The band of the Si-H stretch of SiH bonded to Ge and two Si (one mode per cell) at the reacting site before the step SiH2Cl2(g) → SiHCl2* + H* (at two bonded surface atoms (bare Ge and bare Ge)) on H/Si(110) (H-capped everywhere but the reacting site) (1.3 nm² surface cell) was studied in PBEsol, where its vibrational frequency in the harmonic approximation equals 2061 cm^-1.
The band of the rock of CH3 bonded to N (mixed with the antisymmetric deformation of CH3 bonded to N; the highest in wavenumber of 6 such; one mode per cell) at the reacting site after the step O-H* + SiMe2(NMe2)2 → O-SiMe(NMe2)2* + CH4 on amorphous SiO2 surface carrying 4.1 × 10¹⁴ OH/cm² (1.5 nm² surface cell) was studied in rev-vdW-DF2 (remark: such values missed their lab check in r2SCAN+rVV10; one small patch, and a learned potential made the glass; the product may have lower forms), where its vibrational frequency in the harmonic approximation equals 1286 cm^-1.